Simulation summary

Within HSE06 on r²SCAN geometries, an In atom (neighbours O at 2.10, 2.12, 2.14, 2.16, 2.20 and 2.49 Å; nearest metal Ga at 3.34 Å; 2.63 Å from the defect) at interstitial H (charge +1; as a hydroxyl; nearest metals Zn at 2.4 Å, Zn at 2.5 Å, In at 2.6 Å, In at 2.8 Å and Ga at 3.3 Å) in amorphous InGaZnO4 (cooled at 3 K/ps) (remark: such values missed their lab check, which had only other elements; a learned potential made the glass) is found to have a quadrupole coupling constant C_Q of ¹¹⁵In of 272 MHz and an electric field gradient asymmetry parameter of 0.41.